r²SCAN+D3(BJ) predicts that HfZrO4 (Pmn2_1) has a ⟨ε∞⟩ of 5.539 and an orientationally averaged refractive index in the long-wavelength limit of 2.354. r²SCAN+D3(BJ) predicts that 1T-HfSe2 (+1.5% shear strain between [1-100] and [0001]) has a strain-induced change in total energy of 0.183 meV per atom and a shear stress τ of 0.148 GPa.